Simulation summary

LAK on r²SCAN geometries predicts that a Zn atom (neighbours O at 1.91, 1.93, 2.07 and 2.08 Å; nearest metal Ga at 2.81 Å; 3.98 Å from the defect) at interstitial H (charge 0; as H on metal; nearest metals Zn at 1.7 Å, In at 2.4 Å, Zn at 2.7 Å, Zn at 3.0 Å and Zn at 3.8 Å) in low-density a-InGaZnO$_{4}$ (ρ = 5.53 g/cm³) (remark: a learned potential made the glass; the structure isn't a minimum in HSE06; the isotropic part lacks core polarization; this form is never the stable one in HSE06) has an isotropic part of the ⁶⁷Zn hyperfine interaction of 9.1 MHz, a principal ⁶⁷Zn hyperfine coupling constant of smallest magnitude of 7.0 MHz, a principal ⁶⁷Zn hyperfine coupling constant of intermediate magnitude of 8.7 MHz and a principal value of A(⁶⁷Zn) with the largest magnitude of 11.7 MHz.
r²SCAN gives a Zn atom (neighbours O at 1.89, 1.92 and 2.07 Å; H at 1.71 Å; nearest metal Zn at 2.69 Å; 1.71 Å from the defect) at interstitial H (charge 0; as H on metal; nearest metals Zn at 1.7 Å, Zn at 1.8 Å, Zn at 2.1 Å, Zn at 3.0 Å and Zn at 3.1 Å) in amorphous InZnO_x (In/Zn = 1/5) (remark: a learned potential made the glass; the structure isn't a minimum in HSE06; the isotropic part lacks core polarization; this form is never the stable one in HSE06) an isotropic part of the ⁶⁷Zn hyperfine interaction of 2.5 MHz, a principal ⁶⁷Zn hyperfine coupling constant of smallest magnitude of -1.1 MHz, a principal ⁶⁷Zn hyperfine coupling constant of intermediate magnitude of -7.4 MHz and a principal value of A(⁶⁷Zn) with the largest magnitude of 16.2 MHz.
r²SCAN predicts that a Zn atom (neighbours O at 1.89, 1.91 and 1.98 Å; nearest metal Ga at 2.88 Å; 1.9 Å from the defect) at an O vacancy (charge +1; the missing O was bonded to 1 In, 1 Ga and 1 Zn; nearest metals Ga at 1.7 Å, Zn at 1.9 Å, In at 2.1 Å, Zn at 3.3 Å and In at 3.4 Å) in amorphous In-Ga-Zn oxide (In:Ga:Zn = 2:1:2) (remark: not checked against measurements; a learned potential made the glass; the isotropic part lacks core polarization; this form is never the stable one in HSE06) has an isotropic part of the ⁶⁷Zn hyperfine interaction of 96.0 MHz, a principal ⁶⁷Zn hyperfine coupling constant of smallest magnitude of 85.0 MHz, a principal ⁶⁷Zn hyperfine coupling constant of intermediate magnitude of 91.0 MHz and a principal value of A(⁶⁷Zn) with the largest magnitude of 112 MHz.
r²SCAN gives a Zn atom (neighbours O at 1.95, 1.96, 1.98 and 2.12 Å; nearest metal Zn at 2.75 Å; 2.27 Å from the defect) at an O vacancy (charge +1; the missing O was bonded to 1 Ga and 3 Zn; nearest metals Ga at 1.8 Å, Zn at 2.3 Å, Zn at 2.3 Å, Zn at 2.4 Å and Zn at 3.5 Å) in amorphous GaZnO_x (Ga/Zn = 1/5) (remark: not checked against measurements; a learned potential made the glass; the isotropic part lacks core polarization; this form is never the stable one in HSE06) an isotropic part of the ⁶⁷Zn hyperfine interaction of -3.0 MHz, a principal ⁶⁷Zn hyperfine coupling constant of smallest magnitude of -0.1 MHz, a principal ⁶⁷Zn hyperfine coupling constant of intermediate magnitude of -3.7 MHz and a principal value of A(⁶⁷Zn) with the largest magnitude of -5.1 MHz.
LAK on r²SCAN geometries predicts that a Zn atom (neighbours O at 2.02, 2.06, 2.11 and 2.16 Å; H at 1.76 Å; nearest metal In at 2.98 Å; 1.76 Å from the defect) at an O vacancy holding two H (charge +1; as two H on metals; the missing O was bonded to 1 In and 3 Zn; nearest metals Zn at 1.8 Å, Zn at 2.1 Å, In at 2.1 Å, Zn at 2.6 Å and Zn at 3.5 Å) in a-InGaZnO (In:Ga:Zn = 1:1:2) (remark: a learned potential made the glass; the isotropic part lacks core polarization; this form is never the stable one in HSE06) has an isotropic part of the ⁶⁷Zn hyperfine interaction of 5.4 MHz, a principal ⁶⁷Zn hyperfine coupling constant of smallest magnitude of 2.6 MHz, a principal ⁶⁷Zn hyperfine coupling constant of intermediate magnitude of -2.8 MHz and a principal value of A(⁶⁷Zn) with the largest magnitude of 16.2 MHz.
LAK on r²SCAN geometries predicts that a Zn atom (neighbours O at 1.94, 1.96 and 1.97 Å; nearest metal Zn at 2.67 Å; 1.73 Å from the defect) at an O vacancy (charge +1; the missing O was bonded to 4 Zn; nearest metals Zn at 1.7 Å, Zn at 1.7 Å, Zn at 2.2 Å, Zn at 3.2 Å and Zn at 3.3 Å) in amorphous GaZnO_x (Ga/Zn = 1/2) (remark: not checked against measurements; a learned potential made the glass; the structure isn't a minimum in HSE06; the isotropic part lacks core polarization; this form is never the stable one in HSE06) has an isotropic part of the ⁶⁷Zn hyperfine interaction of 238 MHz, a principal ⁶⁷Zn hyperfine coupling constant of smallest magnitude of 224 MHz, a principal ⁶⁷Zn hyperfine coupling constant of intermediate magnitude of 228 MHz and a principal value of A(⁶⁷Zn) with the largest magnitude of 262 MHz.
LAK on r²SCAN geometries predicts that a Zn atom (neighbours O at 1.93, 1.96, 1.96 and 2.01 Å; nearest metal In at 2.98 Å; 2.66 Å from the defect) at interstitial H (charge 0; as H on metal; nearest metals In at 2.4 Å, Zn at 2.7 Å, Zn at 2.8 Å, Zn at 3.0 Å and In at 3.1 Å) in a-InGaZnO (In:Ga:Zn = 3:1:2) (remark: a learned potential made the glass; the structure isn't a minimum in HSE06; the isotropic part lacks core polarization; this form is never the stable one in HSE06) has an isotropic part of the ⁶⁷Zn hyperfine interaction of -6.7 MHz, a principal ⁶⁷Zn hyperfine coupling constant of smallest magnitude of -5.9 MHz, a principal ⁶⁷Zn hyperfine coupling constant of intermediate magnitude of -6.7 MHz and a principal value of A(⁶⁷Zn) with the largest magnitude of -7.4 MHz.
r²SCAN predicts that a Zn atom (neighbours O at 1.86, 1.91 and 1.99 Å; H at 1.71 Å; nearest metal Zn at 2.69 Å; 1.71 Å from the defect) at interstitial H (charge 0; as H on metal; nearest metals Zn at 1.7 Å, Zn at 1.8 Å, Zn at 2.1 Å, Zn at 3.5 Å and Ga at 3.5 Å) in a-InGaZnO (In:Ga:Zn = 2:1:3) (remark: a learned potential made the glass; the structure isn't a minimum in HSE06; the isotropic part lacks core polarization; this form is never the stable one in HSE06) has an isotropic part of the ⁶⁷Zn hyperfine interaction of -22.3 MHz, a principal ⁶⁷Zn hyperfine coupling constant of smallest magnitude of -8.1 MHz, a principal ⁶⁷Zn hyperfine coupling constant of intermediate magnitude of -26.7 MHz and a principal value of A(⁶⁷Zn) with the largest magnitude of -32.1 MHz.
HSE06 on r²SCAN geometries gives a Zn atom (neighbours O at 1.94, 1.98, 2.02 and 2.06 Å; nearest metal Zn at 2.64 Å; 3.96 Å from the defect) at an O vacancy holding two H (charge +1; as two H on metals; the missing O was bonded to 1 In and 3 Zn; nearest metals In at 1.9 Å, Zn at 2.1 Å, Zn at 2.2 Å, Zn at 2.4 Å and In at 3.3 Å) in amorphous InZnO_x (In/Zn = 1/3) (remark: a learned potential made the glass; the structure isn't a minimum in HSE06; the isotropic part lacks core polarization; this form is never the stable one in HSE06) an isotropic part of the ⁶⁷Zn hyperfine interaction of -13.2 MHz, a principal ⁶⁷Zn hyperfine coupling constant of smallest magnitude of -11.0 MHz, a principal ⁶⁷Zn hyperfine coupling constant of intermediate magnitude of -13.7 MHz and a principal value of A(⁶⁷Zn) with the largest magnitude of -15.0 MHz.
HSE06 on r²SCAN geometries predicts that a Zn atom (neighbours O at 1.87, 1.91 and 2.07 Å; nearest metal Ga at 2.79 Å; 1.74 Å from the defect) at an O vacancy (charge +1; the missing O was bonded to 1 In, 1 Ga and 1 Zn; nearest metals Zn at 1.7 Å, Ga at 1.9 Å, In at 2.7 Å, Zn at 3.3 Å and Zn at 3.3 Å) in amorphous In-Ga-Zn oxide (In:Ga:Zn = 5:1:6) (remark: not checked against measurements; a learned potential made the glass; it may ionize in a larger cell; the isotropic part lacks core polarization; this form is never the stable one in HSE06) has an isotropic part of the ⁶⁷Zn hyperfine interaction of 132 MHz, a principal ⁶⁷Zn hyperfine coupling constant of smallest magnitude of 121 MHz, a principal ⁶⁷Zn hyperfine coupling constant of intermediate magnitude of 125 MHz and a principal value of A(⁶⁷Zn) with the largest magnitude of 150 MHz.
r²SCAN gives a Zn atom (neighbours O at 2.00, 2.02, 2.02, 2.08 and 2.25 Å; nearest metal Zn at 2.97 Å; 2.31 Å from the defect) at interstitial H (charge 0; as H on metal; nearest metals Zn at 1.7 Å, Zn at 2.3 Å, Ga at 2.9 Å, Ga at 3.2 Å and Ga at 3.3 Å) in a-InGaZnO (In:Ga:Zn = 3:2:1) (remark: a learned potential made the glass; the structure isn't a minimum in HSE06; the isotropic part lacks core polarization; this form is never the stable one in HSE06) an isotropic part of the ⁶⁷Zn hyperfine interaction of -9.0 MHz, a principal ⁶⁷Zn hyperfine coupling constant of smallest magnitude of -6.0 MHz, a principal ⁶⁷Zn hyperfine coupling constant of intermediate magnitude of -10.2 MHz and a principal value of A(⁶⁷Zn) with the largest magnitude of -10.7 MHz.
r²SCAN predicts that a Zn atom (neighbours O at 1.89, 1.92 and 2.09 Å; nearest metal Ga at 2.92 Å; 2.3 Å from the defect) at an O vacancy (charge +1; the missing O was bonded to 2 In and 2 Zn; nearest metals In at 1.9 Å, In at 2.3 Å, Zn at 2.3 Å, Zn at 2.4 Å and Zn at 3.4 Å) in amorphous In-Ga-Zn oxide (In:Ga:Zn = 1:3:2) (remark: not checked against measurements; a learned potential made the glass; the isotropic part lacks core polarization; this form is never the stable one in HSE06) has an isotropic part of the ⁶⁷Zn hyperfine interaction of 74.6 MHz, a principal ⁶⁷Zn hyperfine coupling constant of smallest magnitude of 70.4 MHz, a principal ⁶⁷Zn hyperfine coupling constant of intermediate magnitude of 72.5 MHz and a principal value of A(⁶⁷Zn) with the largest magnitude of 80.9 MHz.